Calculated properties

Task: estimate the PBEsol ΔSCF on HSE06 geometries result for an O atom (bonded to 3 Si at 1.76 to 1.79 Å; 4.5 Å from the defect's centre; 5.4 Å into the amorphous SiO2 from the interface at the Si face (0001) of 4H-SiC) at an O vacancy (charge +2; 2.3 Å into the amorphous SiO2 from the interface at the C face (000-1) of 4H-SiC) in a stack of nitrided SiO2 on the (0001) and (000-1) faces of 4H-SiC (remark: atoms' shifts narrowly missed their lab check; one small model of the interface).
Answer: final-state (screening) part of the O 1s shift (relative to the mean line inside the amorphous SiO2 without the defect) -0.35 eV